First-principles data

Y₂Ge (I2₁2₁2₁, #24) | DFT-r2SCAN | heat of formation: -0.79 eV/atom